{"compound": "orthorhombic YPaPt2", "space_group": "Pmmn", "method": "PBEsol", "net spin moment [μB/atom]": 0.00}